{"compound": "TlGaTe2", "space_group": "#140", "method": "HSEsol", "magnetic moment per atom [μ_B/atom]": 0.00}
{"compound": "NaVCl3", "space_group": "#62", "method": "r2SCAN+U", "magnetic moment per atom [μ_B/atom]": 0.00}